Computed values

With r2SCAN+rVV10, we obtain for tetradymite (Bi2Te2S) (#166) (non-spin-polarized) an enthalpy of formation of -0.34 eV atom⁻¹.
With DFT (r2SCAN), we obtain for Pd5Se8 (F-43m) an enthalpy of formation of -0.30 eV atom⁻¹.
Calculations on NiCoMnMo4B7N7S8Cl6 (#143) with r2SCAN+rVV10 yield an enthalpy of formation of -1.20 eV atom⁻¹.
With r2SCAN+rVV10, we obtain for NbS3-HP (P21/m) an enthalpy of formation of -0.93 eV atom⁻¹.
With DFT (r2SCAN), we obtain for Mn4Ni (#87) an enthalpy of formation of -0.10 eV atom⁻¹.
Calculations on Zn3SnSe5 (P3m1) with r2SCAN+rVV10 yield an enthalpy of formation of -0.68 eV atom⁻¹.
With DFT (r2SCAN), we obtain for ordered Mg0.5Zn0.5MoN2 (#160) an enthalpy of formation of -0.73 eV atom⁻¹.
With DFT (r2SCAN), we obtain for YAl3N4 (#31) an enthalpy of formation of -1.63 eV atom⁻¹.
With r2SCAN+rVV10, we obtain for SnGeO (Ama2) an enthalpy of formation of -0.89 eV atom⁻¹.
With r2SCAN+rVV10, we obtain for MnWSiS6 (#7) an enthalpy of formation of -0.80 eV atom⁻¹.
Calculations on Ba5Re3O11 (#71) with hybrid DFT (HSE06) yield an enthalpy of formation of -2.23 eV atom⁻¹.
With DFT (r2SCAN), we obtain for Ca2Ag(PO4)2 (#2) an enthalpy of formation of -2.55 eV atom⁻¹.